| Compound | System | Theory | Remark | Result |
|---|---|---|---|---|
| Cl impurity at the Σ9 (221)[1-10] symmetric tilt grain boundary in face-centered cubic Ir | one impurity atom per 0.89 nm² | r²SCAN | not checked against measurements | free-surface segregation energy from a substitutional site in bulk Ir (negative if bound) (solute left where the cleavage finds it) -5.79 eV |
| P at the coincidence interface of Ir(111) with Ti-terminated TiN(111) | one solute atom per 1.02 nm², matched at 16:13 surface cells, rotated by 13.9°, TiN strained by 0.8% and 0.8% | r²SCAN | not checked against measurements; an idealized interface, with no sites tried inside the TiN; the conductor would break within itself first | free-surface segregation energy from a substitutional site in bulk Ir (negative if bound) (solute on the Ir fracture surface) -3.57 eV |